First-principles data

DFT (r2SCAN) predicts that GaNY3 in Pm-3m (-0.8% uniaxial strain along [001]) has a cell volume per atom of 21 A^3/atom. Tersoff (force field) gives ordered Ge0.25Si0.75 in R3m a cell volume per atom of 21 A^3/atom. PET-MAD-S 1.6 (machine-learned potential) predicts that ordered Cd0.2Zn0.8Se0.6Te0.4 in R3m (remark: without LO-TO splitting) has a top zone-centre optical mode of 231 1/cm. PET-MAD-S 1.6 (machine-learned potential) predicts that Ag2Cl6PbSn in R3 has a cell volume per atom of 28 A^3/atom.